Computed values

- MoNbS4 (P-6m2): rev-vdW-DF2 enthalpy of formation -1.18 eV atom⁻¹
- Al2NiNb (I-4m2): r2SCAN enthalpy of formation -0.28 eV atom⁻¹